Simulation summary

When [Zn(C₂H₂N₃)(C₂H₃N₃)(H₂O)₄]+ in water (octahedral, singlet, ligand bound by 2 ring N, protonated at ring N; ligand, in any protonation state: 1,2,4-triazole) is calculated with ωB97M-V/SMD//B3LYP-D4 with no outer waters, the lowest Wiberg bond order from Zn to the ligand's ring N is 0.14, the highest Wiberg bond order from Zn to the ligand's ring N is 0.18, the smallest Zn–O(water) Wiberg bond index (WBI) is 0.09 and the largest Zn–water Wiberg bond order is 0.10.